First-principles data

a-InGaZnO₄ (cooling rate 270 K/ps), O atom (of a hydroxyl; neighbours Zn at 1.97 Å (which has 5 O), In at 2.13 Å (6 O); H at 0.984 Å; 0.98 Å from the defect) at interstitial H (charge +1; as a hydroxyl; nearest metals Zn at 2.3 Å, In at 2.6 Å, Ga at 2.6 Å, Zn at 2.7 Å and In at 3.0 Å), 1 eV broadening applied, energy calibrant: measured ZnO peak by r²SCAN with half a core hole (remark: not checked against measurements; a learned potential made the glass) → peak absorption cross section at the oxygen K edge (1st peak out of 4) 0.64 Mb, O K-edge absorption cross section at the 2nd of 4 peaks 1.13 Mb, oxygen K-edge X-ray absorption cross section at peak 3 of 4 1.13 Mb, peak absorption cross section σ_peak at the oxygen K edge (4th peak out of 4) 0.54 Mb
Mo(110) with one threefold-site O atom per two top-layer Mo atoms (2×1 periodicity), intact adsorbed SiMe3(OMe), coverage 0.89 × 10¹⁴ cm⁻² by r²SCAN on r²SCAN+rVV10 geometries (remark: at best metastable, as a reacted form is lower) → work function Φ of the adsorbate/substrate system 3.97 eV
copper (No. 225), (5 5 -1) surface, miscut from (110), without reconstruction by RPBE on rescaled PBEsol geometries (remark: not checked against measurements) → surface energy σ 1.3 J/m²
tricarbonyl(1,3-cyclohexadiene)ruthenium adsorbed on amorphous SiO2 with 2.1 OSiMe3 and 2.1 OH per nm², adsorbed as the whole molecule, 0.69 per square nanometre by HSE06-D3//r²SCAN+rVV10 (remark: not checked against measurements; one small patch, and a learned potential made the glass; the surface is metastable, as it has a lower form) → E_ads (negative for stable adsorption) -0.84 eV
clean Si(111)-2×2 with adatoms, reaction SiH3CH3(g) → SiH3* + CH3* (dissociative adsorption; SiH3 goes to the Si rest atom and CH3 to the Si adatom) at an adatom and the nearest rest atom (bare Si and bare Si), A_cell = 1.54 nm² by rev-vdW-DF2//r²SCAN+rVV10 (remark: r2SCAN+rVV10 missed its lab check on barriers) → energy barrier relative to the adsorbed reactants 1.16 eV, transition-state energy relative to the separated reactants 0.78 eV, activation barrier for the reverse reaction 2.63 eV, overall ΔE‡ (greatest rise from any state to any that follows it) 1.16 eV
gaseous MoCl(NMe2), name: chloro(dimethylamido)molybdenum by B2GP-PLYP-D3(BJ)//ωB97X-D3(BJ) (remark: not checked against measurements) → adiabatic ionisation energy 6.87 eV
a-Si₃N₄ with 4.3 NH₂/nm² and 4.3 NH/nm², F atom (in HF, which has no bond to the surface; bonded to H; accepting an H bond from N, donating an H bond to F) of reacted NF3 (split into N2 (with N from the slab, with no bond to the surface), 2 × F (on Si) and HF (with H from the slab, with no bond to the surface)), coverage 0.86 × 10¹⁴ cm⁻² by HSE06 ΔSCF on r²SCAN+rVV10 geometries (remark: not checked against measurements; one small patch, and a learned potential made the glass; the surface is metastable, as it has a lower form; other products may be lower) → F 1s XPS chemical shift referenced to the F atom bonded to N in the free NF₃ molecule -4.63 eV
oxygen transfer from adsorbed MoOI₃ to the Si-terminated (101̄1) surface of hexagonal MoSi₂ to form adsorbed MoI₃ by r²SCAN+rVV10//rev-vdW-DF2 (remark: this method puts whole depositions too far uphill; the surface itself rearranges) → ΔE of reaction with adsorbates at infinite separation -0.37 eV